Ag substituting for Al at the Σ3 (111)[1-10] symmetric tilt grain boundary in CsCl-type RuAl, 1.62 solute atoms per nm² by RPBE (remark: not checked against measurements) → segregation energy at the most favorable site relative to the corresponding bulk RuAl site, negative if segregating -1.20 eV